First-principles data

[ωB97X-D3(BJ)] gaseous CaO⁺, doublet, cation of: calcium monoxide: q_Hirshfeld(Ca) = 1.36 e, q_Hirshfeld(O) = -0.36 e, Ca Hirshfeld spin population = 0.05, O Hirshfeld spin population = 0.95
[ωB97X-D3(BJ)] gaseous Ca(allyl)2⁺, doublet, cation of: bis(allyl)calcium: q_Hirshfeld(Ca) = 0.83 e, least positive Hirshfeld charge on one allyl ligand = -0.18 e, most positive Hirshfeld charge on one allyl ligand = 0.35 e, Ca Hirshfeld spin population = 0.07, lowest Hirshfeld spin population on one allyl ligand = 0.00, highest Hirshfeld spin population on one allyl ligand = 0.92
[ωB97X-D3(BJ)] gaseous Ca(allyl)2, name: bis(allyl)calcium: q_Hirshfeld(Ca) = 0.65 e, Hirshfeld charge on each allyl ligand = -0.32 e